ωB97M-V/SMD//B3LYP-D4 gives the wet-etch step in which aqueous F⁻ breaks the Al-N bond of the AlN cluster model Al(NH<sub>2</sub>)<sub>2</sub>(NH<sub>3</sub>)-NHAl(NH<sub>2</sub>)<sub>2</sub>(NH<sub>3</sub>) (3 extra explicit H2O, [etchant] = 1 M, incoming ligand coordinates to the metal first) (remark: this method missed its lab check; includes the metal's uptake of water; the metal may hold too few waters; forms with a further bridge, which can be much lower, were left out) an electronic energy of the product complex relative to the isolated reactants of -232.0 kJ/mol.
ωB97M-V/SMD//B3LYP-D4 predicts that cleavage of the Ge-Ge linkage in the Ge cluster model GeH(GeH<sub>3</sub>)(OH)-GeH<sub>3</sub> by aqueous HF together with H<sub>3</sub>O⁺ (associative route in 1 M pre-associated etchant with 3 extra explicit solvent waters) (remark: this method missed its lab check) has an electronic energy of the product complex relative to the isolated reactants of -68.8 kJ/mol.